First-principles data

Formula  Symmetry  Method  Unit-cell edge length a [Å]  Unit-cell edge length c [Å]  Crystallographic density Dx [g/cm^3]  avg. NN distance rNN [Å]  Shortest Ti–neighbor distance in the first coordination shell [Å]  Maximum first-shell Ti–neighbour separation r_max [Å]
S5 Se1 Ta1 Ti2  P3m1  r2SCAN+D3(BJ)  3.410  17.45  4.877  2.445  2.413  2.424